DFT results

## interstitial O in non-crystalline In-Zn oxide of metal ratio In:Zn = 5:1, at a site where it rests at charge 0 as a peroxide ion, with O bonded to In at 2.12 Å, In at 2.19 Å, and O bonded to In at 2.18 Å, In at 2.42 Å
HSE06 (relaxed in HSE06) results
remark: a learned potential made the glass; not checked against measurements, and a related check on crystals missed; one site in one model
charge-state transition level (0/-) under the CBM: -0.22 eV
charge-state transition level (0/-) referenced to the VBM: 2.26 eV